{"compound": "BiTa3O9", "space_group": "Pnma", "method": "DD-RSH-CAM with spin-orbit coupling", "calculated electronic band gap [eV]": 4.7}
{"compound": "CaY3Ti4O12", "space_group": "Pm", "method": "r²SCAN", "volume per atom [Å³ per atom]": 11}
{"compound": "CaCuIn5", "space_group": "P4/mmm", "method": "r²SCAN", "bulk modulus K [GPa]": 52}
{"compound": "NbW5", "space_group": "Cmmm", "method": "r²SCAN", "volume per atom [Å³ per atom]": 16}
{"compound": "Ga2MoO6", "space_group": "P42/mnm", "system": "gap: HSE06, wavelength: 589, thickness: 500", "method": "r2SCAN with independent particles and HSE06's gap", "spread of the absorption onset energy E_onset between polarisations [eV]": 0.34, "absorption coefficient at 589 nm [per μm]": 0.00, "maximum theoretical power conversion efficiency (PCE) of a solar absorber layer 500 nm thick [%]": 4.8, "electronic contribution to the relative permittivity at the independent-particle level": 5.76}
{"compound": "Ca16Bi31ScO64", "space_group": "Cm", "method": "r2SCAN+rVV10", "volume per atom [Å³ per atom]": 17}
{"compound": "UReB3", "space_group": "P63/mmc", "system": "(10-13)-oriented surface", "method": "r²SCAN", "vacuum work function [eV]": 3.8}
{"compound": "Sc3Ge7", "space_group": "Cmmm", "method": "r2SCAN+rVV10", "net magnetization [Bohr magnetons per atom]": 0.0}
{"compound": "TiAuAl", "space_group": "P63/mmc", "method": "a learned potential, on slabs that it relaxed and DFT didn't", "area-weighted surface energy of the Wulff shape (MLIP-relaxed slabs, no DFT relaxation) [J m-2]": 1.90, "relative area of the predominant {hkl} family on the equilibrium crystal shape (ECS), from MLIP-optimized slabs without DFT reoptimization [%]": 46.8, "flatness of the Wulff polyhedron based on surface slabs relaxed only with a machine-learned force field": 1.21, "elongation of the Wulff construction from slabs optimized with a machine learning interatomic potential but not with DFT": 1, "Wulff particle sphericity Ψ (surface slabs relaxed by a machine-learning force field, not DFT)": 0.96}
{"compound": "HfPtZn", "space_group": "Cmcm", "system": "(021) surface", "method": "GGA-PBEsol", "surface energy σ [J m-2]": 2.0}
{"compound": "YZr2N3", "space_group": "I4/mmm", "method": "GGA-PBEsol", "bulk modulus K [GPa]": 232}
{"compound": "Co3Al2B2", "space_group": "Cmmm", "system": "(061)-oriented surface", "method": "RPBE", "Ead of O using RPBE [eV]": -0.771}
{"compound": "MnCoAl5", "space_group": "P4/mmm", "system": "neutral Mn-site vacancy", "method": "r²SCAN", "vacancy-induced change in total magnetic moment [μ_B]": -4.04}
{"compound": "Pt2Mo-type VNi2", "space_group": "Immm", "system": "face: (0 1 0)", "method": "r²SCAN", "remark": "55% if the elements aren't told apart", "percentage of total facet area from the dominant form in the equilibrium morphology [%]": 34}
{"compound": "Ba8Zr7VO24", "space_group": "I4/mmm", "method": "r2SCAN0", "calculated density [g/cm3]": 6.29, "decomposition energy ΔEd (compound minus competing phases) [meV atom⁻¹]": 16}
{"compound": "CaAl2As2O7", "space_group": "R32", "method": "r²SCAN", "volume per atom [Å³ per atom]": 14}
{"compound": "Ba24Sr7MnO32", "space_group": "R3m", "method": "r²SCAN", "remark": "the magnetic order is undecided", "largest local moment [μ_B]": 3.81, "saturation magnetic polarisation Js [T]": 0.04, "energy advantage of parallel spin alignment over the best alternative arrangement [meV per magnetic atom]": 0.0}
{"compound": "Mg2CdZnS4", "space_group": "I-42m", "method": "r2SCAN+rVV10", "calculated density [g/cm3]": 3.31, "decomposition energy ΔEd (compound minus competing phases) [meV atom⁻¹]": 36, "atomization energy per atom [eV per atom]": 3.62}
{"compound": "cesium carbonate", "space_group": "P21/c", "method": "r2SCAN+rVV10", "bulk modulus K [GPa]": 26}
{"compound": "Mn3Pt7", "space_group": "C2/m", "system": "(310)-oriented surface", "method": "r²SCAN", "surface energy σ [J m-2]": 1.9}
{"compound": "CdSnBr4", "space_group": "C2/m", "method": "r2SCAN+rVV10", "bulk modulus K [GPa]": 18}
{"compound": "InGa2AlO6", "space_group": "C2/c", "method": "r2SCAN+rVV10", "formation energy from the elements [eV per atom]": -2.4}
{"compound": "wurtz-stannite Ag2CdGeS4", "method": "r2SCAN+rVV10", "Wulff-averaged surface energy [J m-2]": 0.458}
{"compound": "Sc2BC2", "space_group": "I4/mmm", "method": "r²SCAN", "bulk modulus K [GPa]": 147}